{"compound": "calcite-type scandium borate", "space_group": "R-3c", "system": "gap: G0W0", "method": "the Bethe-Salpeter equation (on r2SCAN's bands, from G0W0's gap)", "calculated energy of the lowest optically active exciton (with E_g from G0W0) [eV]": 6.54}